r2SCAN+U predicts that Li2Mn2(SO4)3 in Cm (element: Li) has a calculated band gap with all the Li removed of 1.26 eV.

r2SCAN+U predicts that monoclinic LiMnAsO4 (lithium manganese arsenate) in Pc, No. 7 (element: Li) has a calculated band gap with all the Li removed of 1.04 eV.